Compound & System & Theory & Remark & Result \\
\hline
InGaZnO$_{4}$ in the amorphous phase & O atom (bonded to 2 In and 1 Ga; 2.70 Å from the defect) at interstitial H (charge +1; as a hydroxyl; nearest metals Zn at 2.3 Å, Zn at 2.4 Å, Zn at 2.5 Å, In at 2.5 Å and In at 2.7 Å) & HSE06 on r2SCAN geometries & such values missed their lab check; a learned potential made the glass & electric quadrupole coupling constant C_Q of the O-17 nucleus -4.26 MHz \\
amorphous In-Zn oxide (In:Zn = 2:1) & O atom (bonded to 1 In and 3 Zn; 2.62 Å from the defect) at an O vacancy holding one H (charge -1; as H on metal; the missing O was bonded to 3 In and 1 Zn; nearest metals Zn at 1.8 Å, In at 1.8 Å, In at 2.2 Å, Zn at 2.9 Å and In at 3.2 Å) & HSE06 on r2SCAN geometries & such values missed their lab check; a learned potential made the glass; it may ionize in a larger cell; metals trap two of the electrons, and in HSE06 such forms are almost never as stable as charge +1; the sign means little, as η is near 1 & electric quadrupole coupling constant C_Q of the O-17 nucleus -2.10 MHz \\
non-crystalline In–Ga–Zn oxide with [In]:[Ga]:[Zn] = 1:2:1 & O atom (bonded to 2 Ga and 2 Zn; 3.65 Å from the defect) at an O vacancy holding one H (charge -1; as H on metal; the missing O was bonded to 1 In, 2 Ga and 1 Zn; nearest metals Ga at 1.8 Å, In at 2.0 Å, In at 2.2 Å, Zn at 2.5 Å and In at 3.2 Å) & r2SCAN meta-GGA & such values missed their lab check; a learned potential made the glass; the structure isn't a minimum in HSE06; metals trap two of the electrons, and in HSE06 such forms are almost never as stable as charge +1; the sign means little, as η is near 1 & electric quadrupole coupling constant C_Q of the O-17 nucleus 3.73 MHz; quadrupolar asymmetry parameter η$_{Q}$ 0.91 \\
amorphous In-Ga-Zn oxide (In:Ga:Zn = 10:1:1) & O atom (bonded to 2 In and 1 Ga at 1.82 to 2.28 Å), defect-free, quenched sample 1 & HSE06 on r2SCAN geometries & such values missed their lab check; a learned potential made the glass & electric quadrupole coupling constant C_Q of the O-17 nucleus -4.77 MHz \\
non-crystalline In–Ga–Zn oxide with [In]:[Ga]:[Zn] = 4:2:3 & O atom (bonded to 2 In and 1 Ga at 1.81 to 2.25 Å), quenched, defect-free, sample ID 4 & r2SCAN with semicore states & such values missed their lab check; a learned potential made the glass & electric quadrupole coupling constant C_Q of the O-17 nucleus 3.85 MHz \\
non-crystalline In–Ga–Zn oxide with [In]:[Ga]:[Zn] = 1:1:2 & O atom (bonded to 2 In, 1 Ga and 1 Zn; 3.72 Å from the defect) at an O vacancy (charge 0; the missing O was bonded to 1 In, 1 Ga and 2 Zn; nearest metals Zn at 1.8 Å, Ga at 2.1 Å, In at 2.5 Å, Zn at 2.6 Å and Zn at 2.9 Å) & LAK on r2SCAN geometries & such values missed their lab check; a learned potential made the glass; the sign means little, as η is near 1 & electric quadrupole coupling constant C_Q of the O-17 nucleus -2.45 MHz \\
non-crystalline In–Ga–Zn oxide with [In]:[Ga]:[Zn] = 2:2:1 & O atom (bonded to 1 In, 1 Ga and 1 Zn; 2.97 Å from the defect) at interstitial H (charge -1; as H on metal; nearest metals Zn at 1.6 Å, In at 1.9 Å, In at 3.0 Å, Zn at 3.3 Å and Zn at 3.3 Å) & LAK on r2SCAN geometries & such values missed their lab check; a learned potential made the glass; usually not the lowest form at this charge; includes a lasting rearrangement of the glass & electric quadrupole coupling constant C_Q of the O-17 nucleus 3.65 MHz \\
non-crystalline In–Ga–Zn oxide with [In]:[Ga]:[Zn] = 5:1:6 & O atom (bonded to 2 In and 2 Zn; 3.48 Å from the defect) at an O vacancy (charge +2; the missing O was bonded to 1 In, 1 Ga and 2 Zn; nearest metals In at 2.2 Å, Zn at 2.6 Å, Zn at 2.8 Å, Ga at 2.9 Å and Zn at 3.0 Å) & r2SCAN meta-GGA & such values missed their lab check; a learned potential made the glass; the structure isn't a minimum in HSE06 & electric quadrupole coupling constant C_Q of the O-17 nucleus 1.42 MHz; quadrupolar asymmetry parameter η$_{Q}$ 0.73 \\
Ga$_{2}$O$_{3}$ in the amorphous phase & O atom (bonded to 4 Ga at 1.83 to 2.09 Å), quenched, defect-free, sample ID 3 & LAK on r2SCAN geometries & such values missed their lab check; a learned potential made the glass & electric quadrupole coupling constant C_Q of the O-17 nucleus -2.97 MHz \\
a-InGaO (In:Ga = 1:1) & O atom (bonded to 2 In and 2 Ga; 2.98 Å from the defect) at an O vacancy holding one H (charge +1; as H on metal; the missing O was bonded to 3 In and 1 Ga; nearest metals Ga at 1.8 Å, In at 2.3 Å, In at 2.4 Å, Ga at 3.2 Å and In at 3.3 Å) & r2SCAN meta-GGA & such values missed their lab check; a learned potential made the glass & electric quadrupole coupling constant C_Q of the O-17 nucleus -1.80 MHz; quadrupolar asymmetry parameter η$_{Q}$ 0.24 \\
amorphous In-Ga-Zn oxide (In:Ga:Zn = 2:1:3) & O atom (bonded to 1 In, 1 Ga and 1 Zn; 2.93 Å from the defect) at an O vacancy holding one H (charge +1; as H on metal; the missing O was bonded to 2 In, 1 Ga and 1 Zn; nearest metals In at 2.1 Å, In at 2.3 Å, Ga at 2.3 Å, Zn at 3.0 Å and Zn at 3.4 Å) & HSE06 on r2SCAN geometries & such values missed their lab check; a learned potential made the glass & electric quadrupole coupling constant C_Q of the O-17 nucleus -2.36 MHz \\
non-crystalline In–Ga–Zn oxide with [In]:[Ga]:[Zn] = 3:2:1 & O atom (of a hydroxyl; neighbours Ga at 1.88 Å (which has 5 O), In at 2.42 Å (5 O); H at 0.972 Å; 0.97 Å from the defect) at interstitial H (charge -1; as a hydroxyl; nearest metals Ga at 2.4 Å, In at 2.8 Å, In at 2.9 Å, In at 3.1 Å and Ga at 3.1 Å) & HSE06 on r2SCAN geometries & such values missed their lab check; a learned potential made the glass; metals trap two of the electrons, and in HSE06 such forms are almost never as stable as charge +1; includes a lasting rearrangement of the glass & electric quadrupole coupling constant C_Q of the O-17 nucleus -6.44 MHz; quadrupolar asymmetry parameter η$_{Q}$ 0.81 \\
non-crystalline In–Ga–Zn oxide with [In]:[Ga]:[Zn] = 4:1:1 & O atom (bonded to 2 In, 1 Ga and 1 Zn; 2.79 Å from the defect) at an O vacancy (charge 0; the missing O was bonded to 3 In and 1 Ga; nearest metals Ga at 1.5 Å, In at 1.8 Å, In at 2.3 Å, In at 2.8 Å and In at 3.8 Å) & HSE06 on r2SCAN geometries & such values missed their lab check; a learned potential made the glass; the sign means little, as η is near 1 & electric quadrupole coupling constant C_Q of the O-17 nucleus 2.44 MHz \\
non-crystalline In–Ga–Zn oxide with [In]:[Ga]:[Zn] = 2:1:1 & O atom (bonded to 1 In and 2 Ga; 2.87 Å from the defect) at an O vacancy (charge 0; the missing O was bonded to 1 In, 1 Ga and 1 Zn; nearest metals Ga at 1.5 Å, In at 1.7 Å, Zn at 2.0 Å, Ga at 3.1 Å and Zn at 3.5 Å) & HSE06 on r2SCAN geometries & such values missed their lab check; a learned potential made the glass & electric quadrupole coupling constant C_Q of the O-17 nucleus 5.98 MHz \\
In$_{2}$O$_{3}$ in the amorphous phase & O atom (bonded to 4 In at 2.14 to 2.25 Å), quenched, defect-free, sample ID 3 & HSE06 on r2SCAN geometries & such values missed their lab check; a learned potential made the glass & electric quadrupole coupling constant C_Q of the O-17 nucleus 1.92 MHz \\
non-crystalline In–Ga–Zn oxide with [In]:[Ga]:[Zn] = 3:1:2 & O atom (bonded to 3 In and 1 Zn at 2.04 to 2.34 Å), quenched, defect-free, sample ID 5 & r2SCAN meta-GGA & such values missed their lab check; a learned potential made the glass & electric quadrupole coupling constant C_Q of the O-17 nucleus -2.86 MHz; quadrupolar asymmetry parameter η$_{Q}$ 0.75 \\
non-crystalline In–Ga–Zn oxide with [In]:[Ga]:[Zn] = 1:3:2 & O atom (bonded to 2 Ga and 1 Zn at 1.85 to 1.88 Å), quenched, defect-free, sample ID 4 & r2SCAN with semicore states & such values missed their lab check; a learned potential made the glass & electric quadrupole coupling constant C_Q of the O-17 nucleus 5.98 MHz \\
amorphous Ga-Zn oxide (Ga:Zn = 2:1) & O atom (bonded to 2 Ga and 2 Zn at 1.86 to 2.13 Å), defect-free, quenched sample 1 & r2SCAN with semicore states & such values missed their lab check; a learned potential made the glass & electric quadrupole coupling constant C_Q of the O-17 nucleus -1.82 MHz \\
non-crystalline In–Ga–Zn oxide with [In]:[Ga]:[Zn] = 1:1:4 & O atom (bonded to 1 Ga and 3 Zn; 2.79 Å from the defect) at an O vacancy holding one H (charge -1; as H on metal; the missing O was bonded to 4 Zn; nearest metals Zn at 1.1 Å, Zn at 1.6 Å, Zn at 2.2 Å, Zn at 3.2 Å and Zn at 3.3 Å) & LAK on r2SCAN geometries & such values missed their lab check; a learned potential made the glass; metals trap two of the electrons, and in HSE06 such forms are almost never as stable as charge +1; includes a lasting rearrangement of the glass & electric quadrupole coupling constant C_Q of the O-17 nucleus -0.91 MHz \\
amorphous In-Zn oxide (In:Zn = 5:1) & O atom (bonded to 3 In; 3.87 Å from the defect) at interstitial H (charge +1; as a hydroxyl; nearest metals In at 2.6 Å, In at 2.7 Å, In at 2.7 Å, In at 2.8 Å and In at 3.0 Å) & HSE06 on r2SCAN geometries & such values missed their lab check; a learned potential made the glass & electric quadrupole coupling constant C_Q of the O-17 nucleus 3.66 MHz \\
amorphous In-Ga-Zn oxide (In:Ga:Zn = 1:3:6) & O atom (bonded to 1 Ga and 3 Zn; 2.85 Å from the defect) at interstitial H (charge -1; as a hydroxyl; nearest metals Zn at 2.5 Å, Ga at 2.5 Å, In at 2.6 Å, Zn at 2.6 Å and Zn at 2.9 Å) & r2SCAN meta-GGA & such values missed their lab check; a learned potential made the glass; metals trap two of the electrons, and in HSE06 such forms are almost never as stable as charge +1; includes a lasting rearrangement of the glass & electric quadrupole coupling constant C_Q of the O-17 nucleus -2.84 MHz; quadrupolar asymmetry parameter η$_{Q}$ 0.10 \\
non-crystalline In–Ga–Zn oxide with [In]:[Ga]:[Zn] = 3:1:1 & O atom (bonded to 4 Zn at 1.96 to 2.05 Å), quenched, defect-free, sample ID 4 & HSE06 on r2SCAN geometries & such values missed their lab check; a learned potential made the glass & electric quadrupole coupling constant C_Q of the O-17 nucleus -0.84 MHz \\
non-crystalline In–Ga–Zn oxide with [In]:[Ga]:[Zn] = 5:1:3 & O atom (bonded to 4 In at 2.11 to 2.24 Å), quenched, defect-free, sample ID 1 & r2SCAN with semicore states & such values missed their lab check; a learned potential made the glass; the sign means little, as η is near 1 & electric quadrupole coupling constant C_Q of the O-17 nucleus -1.73 MHz \\